r2SCAN predicts that VCo4Pt (P6/mmm) has a quadrupole coupling size (Co) of 34.4 MHz and a highest NQR line (Co) of 7.37 MHz. r2SCAN gives rhombohedral Sc8AsSe4S3 (R-3m) a quadrupole coupling size (S) of 0.977 MHz and a highest NQR line (S) of 0.491 MHz. r2SCAN gives LaSb2O6 (P-31m) a quadrupole coupling size (Sb) of 59.9 MHz, a highest NQR line (Sb) of 18.0 MHz, a field gradient Vzz (O) of 8.97 ×10²¹ V/m², a field gradient's asymmetry (O) of 0.75, a quadrupole coupling size (O) of 5.55 MHz and a highest NQR line (O) of 1.53 MHz. r2SCAN predicts that Pd3CuAl (Cmcm) has a quadrupole coupling size (Al) of 0.905 MHz and a highest NQR line (Al) of 0.270 MHz. r2SCAN gives KLaSiO4 (Pnma) a quadrupole coupling size (La) of 79.9 MHz, a highest NQR line (La) of 16.0 MHz, a field gradient Vzz (Si) of 0.27 ×10²¹ V/m² and a field gradient's asymmetry (Si) of 0.52. r2SCAN gives monoclinic PdZn (C2/m) a quadrupole coupling size (Zn) of 8.13 MHz and a highest NQR line (Zn) of 2.43 MHz. r2SCAN predicts that tetragonal La2CrRh3As4 (P-4m2) has a quadrupole coupling size (Cr) of 6.32 MHz and a highest NQR line (Cr) of 3.16 MHz. r2SCAN gives orthorhombic BaCaGe (Pnma) a quadrupole coupling size (Ca) of 0.329 MHz, a highest NQR line (Ca) of 0.070 MHz, a field gradient Vzz (Ge) of 1.42 ×10²¹ V/m², a field gradient's asymmetry (Ge) of 0.09, a quadrupole coupling size (Ge) of 6.72 MHz and a highest NQR line (Ge) of 1.12 MHz. r2SCAN predicts that tetragonal AgCu2TaS4 (P-42m) has a quadrupole coupling size (S) of 6.55 MHz and a highest NQR line (S) of 3.29 MHz. r2SCAN+rVV10 predicts that rhombohedral Ba3LaScS6 (R-3c) has a quadrupole coupling size (La) of 96.0 MHz, a highest NQR line (La) of 20.6 MHz, a field gradient Vzz (Sc) of -0.78 ×10²¹ V/m², a field gradient's asymmetry (Sc) of 0.00, a quadrupole coupling size (Sc) of 4.13 MHz and a highest NQR line (Sc) of 0.885 MHz. r2SCAN predicts that KTiS2 (R3m) has a quadrupole coupling size (Ti) of 6.55 MHz and a highest NQR line (Ti) of 1.40 MHz. r2SCAN gives monoclinic La4ZnAl (C2/m) a quadrupole coupling size (Al) of 2.60 MHz and a highest NQR line (Al) of 0.778 MHz. r2SCAN predicts that tetragonal LaPdAlGe2 (I-4m2) has a quadrupole coupling size (Pd) of 26.3 MHz, a highest NQR line (Pd) of 7.90 MHz, a field gradient Vzz (Al) of -0.91 ×10²¹ V/m², a field gradient's asymmetry (Al) of 0.00, a quadrupole coupling size (Al) of 3.24 MHz and a highest NQR line (Al) of 0.972 MHz. r2SCAN gives orthorhombic CuInHfS3 (Cmcm) a quadrupole coupling size (In) of 42.5 MHz, a highest NQR line (In) of 7.05 MHz, a field gradient Vzz (Hf) of 8.35 ×10²¹ V/m², a field gradient's asymmetry (Hf) of 0.18, a quadrupole coupling size (Hf) of 680 MHz and a highest NQR line (Hf) of 145 MHz. r2SCAN gives tetragonal NbCr2Ni9 (P4/mmm) a quadrupole coupling size (Cr) of 1.65 MHz and a highest NQR line (Cr) of 0.823 MHz. r2SCAN predicts that tetragonal SrLa2Fe6Si6 (I4/mmm) has a quadrupole coupling size (La) of 33.9 MHz and a highest NQR line (La) of 7.27 MHz. r2SCAN gives tetragonal CeEuCo4Si4 (P4/mmm) a quadrupole coupling size (Co) of 20.1 MHz and a highest NQR line (Co) of 4.28 MHz. r2SCAN+U predicts that BaCoAtO6 (P312) has a quadrupole coupling size (O) of 7.82 MHz and a highest NQR line (O) of 2.13 MHz. r2SCAN+rVV10 gives monoclinic Rb2Li2HfSe4 (C2/m) a quadrupole coupling size (Li) of 0.032 MHz, a highest NQR line (Li) of 0.017 MHz, a field gradient Vzz (Hf) of -11.2 ×10²¹ V/m², a field gradient's asymmetry (Hf) of 0.40, a quadrupole coupling size (Hf) of 911 MHz and a highest NQR line (Hf) of 192 MHz. r2SCAN+rVV10 predicts that orthorhombic BaSrMgAsP (Cmc21) has a quadrupole coupling size (Sr) of 32.0 MHz, a highest NQR line (Sr) of 5.29 MHz, a field gradient Vzz (Mg) of -1.06 ×10²¹ V/m², a field gradient's asymmetry (Mg) of 0.52, a quadrupole coupling size (Mg) of 5.08 MHz and a highest NQR line (Mg) of 1.46 MHz. r2SCAN gives LaMgZr2 (P4mm) a quadrupole coupling size (Mg) of 3.00 MHz and a highest NQR line (Mg) of 0.900 MHz. r2SCAN gives orthorhombic ordered Hf1.5Zr0.5Ge (Fmm2) a quadrupole coupling size (Ge) of 60.7 MHz and a highest NQR line (Ge) of 10.1 MHz. r2SCAN gives monoclinic K3NaV2O7 (C2/m) a quadrupole coupling size (V) of 5.36 MHz and a highest NQR line (V) of 1.14 MHz. r2SCAN gives tetragonal Mn2Co4Zn2C (I4/mmm) a quadrupole coupling size (Co) of 50.2 MHz, a highest NQR line (Co) of 10.3 MHz, a field gradient Vzz (Zn) of 0.84 ×10²¹ V/m², a field gradient's asymmetry (Zn) of 0.00, a quadrupole coupling size (Zn) of 2.49 MHz and a highest NQR line (Zn) of 0.746 MHz. r2SCAN+U predicts that triclinic LiCrMo2O8 (P-1) has a quadrupole coupling size (Cr) of 2.63 MHz and a highest NQR line (Cr) of 1.43 MHz. r2SCAN gives monoclinic KThReN4 (P21/m) a quadrupole coupling size (Th) of 2438 MHz, a highest NQR line (Th) of 649 MHz, a field gradient Vzz (Re) of -30.7 ×10²¹ V/m², a field gradient's asymmetry (Re) of 0.35, a quadrupole coupling size (Re) of 1440 MHz and a highest NQR line (Re) of 422 MHz. r2SCAN+rVV10 gives triclinic C22H22MnN8O6S2 (P-1) a quadrupole coupling size (S) of 1.72 MHz and a highest NQR line (S) of 0.931 MHz. r2SCAN predicts that tetragonal La2Ir4CuSn3 (P-4m2) has a quadrupole coupling size (Cu) of 5.73 MHz and a highest NQR line (Cu) of 2.86 MHz. r2SCAN predicts that tetragonal La2Pt4Si3Sb (P-4m2) has a quadrupole coupling size (Sb) of 218 MHz and a highest NQR line (Sb) of 65.4 MHz. r2SCAN predicts that LaZn (Pnma) has a quadrupole coupling size (Zn) of 17.1 MHz and a highest NQR line (Zn) of 5.02 MHz. r2SCAN predicts that BaMnGa2Ge (P4/mmm) has a quadrupole coupling size (Mn) of 8.11 MHz, a highest NQR line (Mn) of 2.43 MHz, a field gradient Vzz (Ga) of -15.9 ×10²¹ V/m², a field gradient's asymmetry (Ga) of 0.32, a quadrupole coupling size (Ga) of 65.9 MHz and a highest NQR line (Ga) of 33.5 MHz. r2SCAN+U predicts that monoclinic Na2Ni(CO3)(SO4) (P21/m) has a quadrupole coupling size (Ni) of 17.4 MHz, a highest NQR line (Ni) of 8.70 MHz, a field gradient Vzz (C) of 3.03 ×10²¹ V/m², a field gradient's asymmetry (C) of 0.31, a field gradient Vzz (S) of -1.02 ×10²¹ V/m² and a field gradient's asymmetry (S) of 0.06.